DFT results

[HSE06] Mg2Ca2SiGe (Imma): CaMgGe–CaMgSi mixing energy (P4/nmm endmembers as reference) = 0.150 meV per atom
[PBEsol] Mg4Ca4Si3Ge (I4mm): CaMgGe–CaMgSi mixing energy (P4/nmm endmembers as reference) = 0.022 meV per atom